[r2SCAN] Na3Bi(BO3)(PO4) (No. 11): E_form = -2.20 eV per atom
[r2SCAN] Zr3Rh2In3 (P-62m): plasma energy ħω_p = 3.51 eV, root-mean-square Fermi velocity = 5.15 ×10⁵ m/s, product of resistivity and mean free path = 21.5 ×10⁻¹⁶ Ω m², min. plasma freq. = 2.51 eV, maximum plasma frequency = 4.92 eV, resistivity scaling figure of merit ρλ for the best axis = 12.1 ×10⁻¹⁶ Ω m²
[r2SCAN] Ni14RhGe (Amm2): avg. Bader charge (Ni) = 0.01 e, avg. Bader charge (Rh) = -0.41 e, avg. Bader charge (Ge) = 0.25 e
[r2SCAN+rVV10] BaBiCuSe3 (No. 11): zz component of the Ba electric-field-gradient tensor in its principal axis system = -3.66 ×10²¹ V/m², asymmetry parameter of the electric field gradient at Ba = 0.37, Ba NQCC (absolute value) = 20.9 MHz, highest NQR transition frequency for Ba = 10.7 MHz, zz component of the Bi electric-field-gradient tensor in its principal axis system = -11.4 ×10²¹ V/m², asymmetry parameter of the electric field gradient at Bi = 0.14
[r2SCAN] Y2Au3Al4Ge (No. 115): closest Au–Al contact distance = 2.42 Å, closest Al–Ge contact distance = 2.58 Å, closest Y–Al contact distance = 3.25 Å
[r2SCAN+rVV10] C9H14Br2N4 (No. 11): pressure derivative of the band gap = -52.7 meV/GPa, computed band gap volume deformation potential = 0.68 eV, computed volume deformation potential of the minimum direct band gap = 0.68 eV, hydrostatic bulk modulus = 13.0 GPa
[r2SCAN+U+rVV10] CsInVBr6 (No. 149): electron band mass = 1.00 m_e
[r2SCAN+rVV10] C20H11NO2 (No. 15): zz component of the O electric-field-gradient tensor in its principal axis system = -16.6 ×10²¹ V/m², asymmetry parameter of the electric field gradient at O = 0.04, O NQCC (absolute value) = 10.3 MHz, highest NQR transition frequency for O = 3.07 MHz, zz component of the N electric-field-gradient tensor in its principal axis system = -7.92 ×10²¹ V/m², asymmetry parameter of the electric field gradient at N = 0.06
[r2SCAN+rVV10] CeScSb (No. 139): net magnetic moment μ = 0.96 μB/atom
[r2SCAN] La3PdSn3Ge2 (P-62m): bare conduction-electron plasma energy E_p = 3.14 eV, lowest principal unscreened plasma frequency = 2.25 eV, lowest bulk plasmon energy = 13.32 eV, plasmonic FOM (−Re ε/Im ε) at 633 nm = 0.10, solar absorptance α_s (opaque) = 42 %, daylight transmission at 10 nm thickness = 24 %
[r2SCAN+rVV10] K2MnU2Te6 (No. 12): E_form = -1.01 eV per atom
[r2SCAN+rVV10] Ba2UTiTe7 (No. 62): zz component of the Ti electric-field-gradient tensor in its principal axis system = -3.45 ×10²¹ V/m², asymmetry parameter of the electric field gradient at Ti = 0.21, Ti NQCC (absolute value) = 20.6 MHz, highest NQR transition frequency for Ti = 4.40 MHz
[r2SCAN] Cr3Zn2N (No. 213): normalized volume derivative of the magnetic moment, (V/M)(dM/dV) = 1.07, hydrostatic bulk modulus = 129 GPa
[r2SCAN+U] La2NiRhO6 (C2/m): normalized volume derivative of the magnetic moment, (V/M)(dM/dV) = 0.03, hydrostatic bulk modulus = 169 GPa
[r2SCAN] RbCr2PaO8 (C2/m): magnetic polarization J = 0.10 T
[r2SCAN] MoNi (P21/m): intensity reflection coefficient at 450 nm = 60 %, intensity reflection coefficient at 550 nm = 62 %, intensity reflection coefficient at 633 nm = 61 %, intensity reflection coefficient at 650 nm = 61 %